DFT results

AlB2-type YB2 [P6/mmm, hexagonal], substitutional C on the B site (C_{B}), 25% C doping
functional: PW91
DOS near E_F (about ±0.4 eV): 0.252 states/eV per atom

HfWO4 [Pc, monoclinic], substitutional N on the O site (N_{O}) (site 4 of 4), on 1 of 16 sublattice sites
functional: DFT (PBE)
DOS near E_F (about ±0.4 eV): 0.379 states/eV per atom

WMoO2S2 [P-6m2, hexagonal], substitutional Al on the Mo site (Al_{Mo}), ε_biaxial = -1%, strain plane (0001) in the ordered-cell basis, doping level 1/4
functional: PBE+D3(BJ)
remark: doubtful
DOS near E_F (about ±0.4 eV): 0.273 states/eV per atom

Cu6AlSn [Pmm2, orthorhombic], neutral Cu vacancy (V_{Cu}) (site 1 of 4), 32-atom simulation cell
functional: DFT (PBEsol)
DOS near E_F (about ±0.4 eV): 0.304 states/eV per atom

rocksalt ScC
functional: r2SCAN meta-GGA
DOS near E_F (about ±0.4 eV): 0.671 states/eV per atom

HfZrTi2Si4 [Pm, monoclinic], substitutional In on the Si site (In_{Si}) (site 3 of 4), 25% In doping
functional: DFT (PBE)
DOS near E_F (about ±0.4 eV): 0.513 states/eV per atom

NbSeTe [Cm, monoclinic], neutral Te vacancy (V_{Te}) (site 1 of 3), 27-atom simulation cell
functional: PBE+D3(BJ)
DOS near E_F (about ±0.4 eV): 0.474 states/eV per atom

rock-salt TaC [Fm-3m], neutral C interstitial, 32-atom cell
functional: DFT (PBE)
DOS near E_F (about ±0.4 eV): 0.287 states/eV per atom

Zr2CS MAX phase [P63/mmc], P substituting for C, 1 in 8
functional: DFT (PBEsol)
DOS near E_F (about ±0.4 eV): 0.253 states/eV per atom

TaWS3Se [P3m1, trigonal]
functional: DFT-LDA
remark: doubtful
DOS near E_F (about ±0.4 eV): 0.347 states/eV per atom

In2AlN2P [P3m1, trigonal], substitutional Ge on the P site (Ge_{P}) (next to 3 Al and 1 In), on 1 of 6 sublattice sites
functional: DFT-LDA
DOS near E_F (about ±0.4 eV): 0.125 states/eV per atom

Zr6Co4GeSi5 [Cm, monoclinic], substitutional Sc on the Zr site (Sc_{Zr}) (site 6 of 6), 16.7% Sc doping
functional: DFT (PBE)
DOS near E_F (about ±0.4 eV): 0.732 states/eV per atom

double perovskite Ba2CoWO6, substitutional In on the Co site (In_{Co}), on 1 of 4 sublattice sites
functional: DFT (PBEsol)
remark: doubtful
DOS near E_F (about ±0.4 eV): 0.203 states/eV per atom
spin polarization P close to the Fermi level: -98.74 %

MoAl2 [P4/mmm, tetragonal], neutral O interstitial (O_{i}), 36-atom simulation cell
functional: DFT (PBE)
DOS near E_F (about ±0.4 eV): 0.420 states/eV per atom

Au4ZnCd3 [R-3m]
functional: WC
DOS near E_F (about ±0.4 eV): 0.306 states/eV per atom

CaInSb [R3m, rhombohedral]
functional: DFT (PBEsol)
remark: doubtful
DOS near E_F (about ±0.4 eV): 0.155 states/eV per atom

Co2RhIr [Pmm2, orthorhombic]
functional: r2SCAN meta-GGA
DOS near E_F (about ±0.4 eV): 0.880 states/eV per atom
spin polarization P close to the Fermi level: -31.15 %
maximum atom-resolved spin moment: 2.159 Bohr magnetons

VSi2 [P3112, trigonal], neutral vanadium vacancy (Vac_{V}), 27-atom simulation cell
functional: r2SCAN meta-GGA
DOS near E_F (about ±0.4 eV): 0.400 states/eV per atom

PbCdTe2 [R-3m, rhombohedral], substitutional Al on the Pb site (Al_{Pb}), 14.3% Al doping
functional: r2SCAN meta-GGA
DOS near E_F (about ±0.4 eV): 0.144 states/eV per atom

ZrGa2 [Cmmm, orthorhombic], substitutional Zn on the Ga site (Zn_{Ga}) (site 2 of 3), 12.5% Zn doping
functional: DFT-LDA
DOS near E_F (about ±0.4 eV): 0.415 states/eV per atom

WMoGe2Si2 [P4mm, tetragonal], substitutional Re on the W site (Re_{W}), on 1 of 4 sublattice sites
functional: DFT (PBEsol)
DOS near E_F (about ±0.4 eV): 0.193 states/eV per atom

AlTaCSi [R3m, rhombohedral], substitutional Sb on the Si site (Sb_{Si}), on 1 of 7 sublattice sites
functional: revTPSS
DOS near E_F (about ±0.4 eV): 0.282 states/eV per atom

AgSe3 [Im-3m, cubic]
functional: r2SCAN meta-GGA
remark: doubtful
DOS near E_F (about ±0.4 eV): 0.502 states/eV per atom

Ru2Pt [R32, rhombohedral]
functional: revTPSS
DOS near E_F (about ±0.4 eV): 1.118 states/eV per atom

SnSi2Ge3 [P3m1, trigonal]
functional: DFT (PBE)
DOS near E_F (about ±0.4 eV): 0.075 states/eV per atom

NaCu4S4 [P-3m1, trigonal]
functional: SCAN
DOS near E_F (about ±0.4 eV): 0.253 states/eV per atom

Ti4Co7Ge6 [Im-3m, cubic], neutral Co antisite on the Ti site (Co_{Ti}), 34-atom simulation cell
functional: DFT (PBE)
DOS near E_F (about ±0.4 eV): 0.727 states/eV per atom
spin polarization P close to the Fermi level: -6.32 %
total magnetic moment per cell: 2.474 Bohr magnetons
maximum atom-resolved spin moment: 1.554 Bohr magnetons

NbW2MoS8 [Pmm2, orthorhombic], neutral Nb antisite on the S site (Nb_{S}) (next to 2 Mo and 1 W), 24-atom simulation cell
functional: PBE+D3(BJ)
remark: doubtful
DOS near E_F (about ±0.4 eV): 0.262 states/eV per atom

NbMoS2Se2 [P-6m2]
functional: rev-vdW-DF2
remark: doubtful
DOS near E_F (about ±0.4 eV): 0.423 states/eV per atom

MoAlB MAB phase [Cmcm, orthorhombic], neutral B vacancy (V_{B}), 30-atom simulation cell
functional: AM05
DOS near E_F (about ±0.4 eV): 0.235 states/eV per atom

AuInTe2 [R3m], Si substituting for In, 25% Si
functional: PBE+D3(BJ)
DOS near E_F (about ±0.4 eV): 0.282 states/eV per atom

Zr2TiPtSi4 [Pm, monoclinic], substitutional Nb on the Zr site (Nb_{Zr}) (15-fold site), 25% Nb doping
functional: r2SCAN meta-GGA
DOS near E_F (about ±0.4 eV): 0.481 states/eV per atom